{"compound": "intermetallic Ti₂Co", "space_group": "I4/mcm", "method": "DFT-LDA", "remark": "doubtful: it includes the strain energy of another functional's geometry", "ΔHf [eV/atom]": -0.3}